| compound | symmetry | case | theory | formation energy [eV] |
|---|---|---|---|---|
| ordered Mg₀.₅Cd₀.₂₅Zn₀.₂₅Te | P3m1 | Vac_{Cd}⁰, relative to the pure elements, supercell of 32 atoms | DFT (PBE) | 2.64 |
| Na2CdPb | F-43m | neutral Pb vacancy, 32-atom cell, from the pure elements | PET-MAD-S 1.6 (machine-learned potential) | 1.56 |
| As1 Ga3 Sb2 | P3m1 | As_{Sb}⁰ (site 1 of 2), +3% equibiaxial strain in (0001) ∥ cubic {111}, supercell size: 24 atoms, pure elemental reservoirs | MACE-MPA-0 (machine-learned potential) | -0.28 |
| Mg2Pb | P-3m1 | neutral Mg interstitial, 27-atom cell, Mg-rich | PET-MAD-S 1.6 (machine-learned potential) | 0.75 |